DFT results

Calculations on Ce2Se2BrCl (P-4m2, #115) with DFT-PBEsol yield a near-Fermi-level density of states (DOS, window half-width ≈ 0.2 eV) of 2.860 states/eV per atom, a spin polarization around the Fermi energy of 97.76 % and a largest atomic spin magnetic moment of 0.933 Bohr magnetons.
With rVV10, we obtain for Sn2S3Te (P3m1, #156) a computed energy band gap of 0.0 eV.
With r²SCAN+SOC, we obtain for L12 FePd3 a magnetization M of 1.1 μ_B/atom. Measurements on it find a saturation moment per atom of 1 μB (Cu3Au type, approximate value).
With rSCAN, we obtain for BaSrZr2O6 (Imm2, #44) (+1% uniaxial strain along [100]) a m_e* of 0.69 mₑ.
Calculations on Ir4Sb4TeS3 (R3, #146) (on the lattice of Ir4Bi4TeS3) with DFT-r2SCAN yield a threshold energy for strong absorption (10 per micrometer) of 1.808 eV, a spectral reflectance at 589 nm of 49.21 %, an optical constant n at 589 nm of 5.376, a k at 589 nm of 1.298, an optical constant n at 193 nm of 1.697 and a k at 193 nm of 2.390.
With GAM, we obtain for BaCaCu4O6 (Pmm2, #25) a near-Fermi-level density of states (DOS, window half-width ≈ 0.4 eV) of 0.315 states/eV per atom.
Calculations on Si2H2Cl4 (P2_1/c, #14) (+0.5% uniaxial strain along [001]) with r²SCAN+rVV10 (remark: doubtful) yield a m_e* of 1.84 mₑ.
With DFT-PBEsol, we obtain for MoRu3 (Pmm2) a near-Fermi-level density of states (DOS, window half-width ≈ 0.2 eV) of 0.901 states/eV per atom and a mean magnitude of the group velocity on the Fermi surface of 4.606 10⁵ m/s.
With DFT-r2SCAN, we obtain for Nb11Mo (Cmmm) a volume per atom of 18 Å^3/atom.
With DFT-PBEsol, we obtain for tetragonal gadolinium niobate a lattice constant a of 5.220 Å, a cell length c of 11.02 Å, a theoretical density of 6.947 g/cm³, an average nearest-neighbor distance ⟨d_NN⟩ of 1.954 Å, a min. Nb–1NN distance of 1.872 Å and a maximum first-shell Nb–neighbour separation r_max of 1.872 Å.
With DFT-PBEsol, we obtain for PdPt2Si4 (R-3m, #166) (-0.8% biaxial strain in the (0001) plane) a volume per atom of 16 Å^3/atom.
Calculations on Mo3RuIrPt (Amm2, #38) (at 4 GPa) with DFT-r2SCAN yield a lattice constant a of 8.912 Å, a b of 2.748 Å, a cell length c of 14.39 Å, a theoretical density of 14.63 g/cm³, an average nearest-neighbor distance ⟨d_NN⟩ of 2.716 Å and a min. Pt–1NN distance of 2.739 Å.